{"compound": "the gas-phase dissociative ionization e⁻ + Mn(OH)(acac) → Mn(acac)⁺ + OH + 2 e⁻", "system": "acac: acetylacetonato", "method": "B2GP-PLYP-D3(BJ)//ωB97X-D3(BJ)", "remark": "not checked against measurements", "thermochemical reaction threshold ΔE(0 K) [eV]": 10.56}
{"compound": "non-crystalline As₂Se₃", "system": "reaction As-As + HF → As-F + H-As of one molecule with one As-As bond, at one 2.57 Å bond picked for a low product, with the attacked As bonded to 2 Se and 1 As, and the leaving As to 2 Se and 1 As at angles of 97° and 98° to the bond, in the product", "method": "r²SCAN+rVV10", "remark": "a learned potential made the glass", "q_Bader(attacked As) [e]": 0.94, "QTAIM charge of the leaving As atom [e]": 0.68, "Bader effective charge of the F atom originating from the molecule [e]": -0.73, "transferred-H Bader charge [e]": -0.23}
{"compound": "amorphous Ga₂O₃ (a-Ga₂O₃)", "system": "O atom (bonded to 3 Ga; 3.56 Å from the defect) at interstitial H (charge +1; as a hydroxyl; nearest metals Ga at 2.5 Å, Ga at 2.5 Å, Ga at 2.7 Å, Ga at 2.9 Å and Ga at 3.1 Å)", "method": "r2SCAN meta-GGA", "remark": "such values missed their lab check; a learned potential made the glass", "C_Q(¹⁷O) [MHz]": 4.03, "asymmetry η_Q of the quadrupole coupling tensor": 0.74}
{"compound": "germanium", "system": "Fe interstitial, neutral defect with 2 unpaired electrons", "method": "r²SCAN + T-matrix", "remark": "not checked against measurements; leaves out scattering by the defect's spin or reorientation; sensitive to a small gap between the defect's levels", "lowest resonance frequency of phonon scattering from scattering phase shifts, sharp and broad resonances alike [THz]": 3.7}
{"compound": "cubic diamond (carbon)", "system": "substitutional Pt atom, spin-polarized, total moment 1 μB at charge state +1 and 0 μB at charge state 0", "method": "HSE06 hybrid DFT", "remark": "the spin is unsure", "configuration coordinate displacement ΔQ for the +1/0 transition [amu^½ Å]": 2.65, "largest shift in atomic position between the relaxed +1 and 0 charge states [angstrom]": 0.17}
{"compound": "Ba-substituted polar orthorhombic HfO₂ with Ba on 6.25% of cation sites and 3.12% of the O sites vacant to compensate it", "system": "ε = 0% (biaxial), (111) film, Hf₃₀Ba₂O₆₂ SQS supercell, uniform P reversal, oxygen moving across the cation planes via a Pbcm structure", "method": "DFT-LDA", "remark": "the same calculation in r2SCAN+rVV10 missed its lab check; real films switch at far lower fields", "intrinsic coercive field from the maximum slope of the switching path, forward [MV/cm]": 20.9, "intrinsic coercive field from the maximum slope of the switching path, backward [MV/cm]": 18.0}
{"compound": "Ru(0001) slab with an ordered (2×2) overlayer of O adatoms in threefold hcp positions (¼ monolayer)", "system": "C atom (in CH3; bonded to 3 H, and to Ru of the surface) of the adsorbed product of the step InMe3 → InMe2* + Me*, θ = 0.99 nm⁻²", "method": "PBEsol ΔSCF on r²SCAN+rVV10 geometries", "remark": "not checked against measurements; the product may have lower forms", "chemical shift ΔE_b of the C 1s core level, vacuum-referenced by adding the adsorbate-free surface's work function, relative to C bound to 3 H and In in an isolated In(CH3)3 molecule [eV]": -0.93}
{"compound": "diffusion of the pair of substitutional Si and a vacancy on Ni sites along the coincidence interface of NiAl(110) with Si-terminated 3C-SiC(111)", "system": "surface cell ratio 10:14, misorientation 10.9°, ε1 = 1.4% and ε2 = -0.6% in SiC", "method": "r2SCAN meta-GGA", "remark": "this method missed its lab check; an idealized interface; a path might leave an antisite behind; the defect's lowest form includes an antisite, and might come apart", "minimum migration barrier over directions, relative to the bulk value [eV]": 0.67, "migration barrier in the easiest direction minus the bulk's, plus the segregation energy [eV]": -0.47}